Calculated properties

drift-diffusion with HSE06 capture coefficients and PBE+U band edges corrected to HSE06 predicts that Hg in 400 nm of Ga17In19N36, doped to 1e18 cm⁻³ has an open-circuit voltage of 1.18 V.
drift-diffusion with HSE06 capture coefficients and PBE+U band edges corrected to HSE06 gives the Hg defect in 3e16 cm⁻³ doped Ga21In15N36 of thickness 400 nm an open-circuit voltage of 1.48 V.